Calculated properties

[r2SCAN meta-GGA] Sc3ZnAl (Cmcm): mean Bader basin volume (Sc) = 14.7 Å³, mean Bader basin volume (Zn) = 25.2 Å³, mean Bader basin volume (Al) = 29.7 Å³
[r2SCAN+U+rVV10] KCu2MnCl6 (C2/c): mean Bader basin volume (K) = 19.7 Å³, mean Bader basin volume (Cu) = 14.5 Å³, mean Bader basin volume (Mn) = 13.6 Å³, mean Bader basin volume (Cl) = 31.0 Å³
[r2SCAN+rVV10] Sr2CaP4 (Fdd2): mean Bader basin volume (Sr) = 19.0 Å³, mean Bader basin volume (Ca) = 14.6 Å³, mean Bader basin volume (P) = 30.0 Å³
[r2SCAN meta-GGA] PdAg (C2/m): mean Bader basin volume (Pd) = 16.3 Å³, mean Bader basin volume (Ag) = 15.7 Å³